Calculated properties

formula  symmetry  case  method  remark  result
ZrTaN  P4/nmm  (001) surface  BEEF-vdW, on RPBE's structures  -  CO adsorption energy (BEEF-vdW) -0.79 eV
Hf2AlC MAX phase  P63/mmc  -  r²SCAN  -  magnetic moment 0.00 μB per atom
HfMnNi₆  P6₃/mmc, #194  -  r²SCAN  -  average volume per atom 11.9 Å^3/atom
VBe₁₆Sn₇Ge₈As₃₂  P4̄, #81  -  r2SCANh  -  calculated bandgap 0.77 eV
Cs₃Cu₄Mn(SO₄)₈  P1, #1  -  r2SCAN+U  -  average volume per atom 14.7 Å^3/atom
IrZn₇Ge₈As₁₂P₄  P1, #1  -  r²SCAN  -  average volume per atom 21.9 Å^3/atom
MnBe₈Si₇As₁₂P₄  P1, #1  -  HSE  -  calculated bandgap 0.00 eV
ZnMnSi2O6  P21/c  (010) surface  r²SCAN  perhaps lowered by a distortion  specific surface energy 1.29 J/m^2
Na₆BeO₄  P6₃mc, #186  -  r2SCAN+rVV10  -  magnetic moment 0.00 μB per atom
Zr2Ge  P-62m  (20-21) surface  r²SCAN  -  specific surface energy 1.88 J/m^2
Zr2N  P42/mnm  -  r²SCAN  -  particle elongation (Gibbs–Wulff construction) 1.05; flatness of the Wulff construction 1; Wulff area fraction of the main facet family 43 %; mean surface energy of the equilibrium morphology 2.07 J/m^2; energy of formation for a particle 5 nanometres in size -1.118 eV atom⁻¹; equilibrium morphology sphericity 0.95
Ti₃AlN  Pm3̄m, #221  compare: structure  RPBE against the same structure relaxed again  -  RPBE energy above the lower-energy polymorph in the attempt's report 40 meV/atom
Zr12AgAl3  P4/mmm  -  r²SCAN  -  calculated bandgap 0.00 eV
NaBaYWO₆  F4̄3m, #216  -  r²SCAN  -  average volume per atom 14.3 Å^3/atom
(NF4)(BF4)  Pbcm  neutral B vacancy  r2SCAN+rVV10  -  change in net magnetic moment per vacancy 1 Bohr magnetons
AgCdInS₃  Cm, #8  -  HSE  -  calculated min. direct gap 1.24 eV